{"formula": "monoclinic ZrO2", "sg": "#14", "case": "fluorine–hafnium defect pair (F_O–Hf_Zr), charge +1, on the O site with 3 Zr at 2.05 to 2.16 Å", "xc": "r2SCAN meta-GGA", "Bader charge of O (one atom 2.1 Å from the defect's centre) [e]": -1.30, "Bader charge of O (one atom 2.2 Å from the defect's centre) [e]": -1.30, "Bader charge of O (one atom 2.3 Å from the defect's centre) [e]": -1.35, "Bader charge of O (one atom 2.4 Å from the defect's centre) [e]": -1.36, "Bader charge of Zr (one atom 2.8 Å from the defect's centre) [e]": 2.67, "Bader charge of O (mean over 2 atoms 3.0 Å from the defect's centre) [e]": -1.35}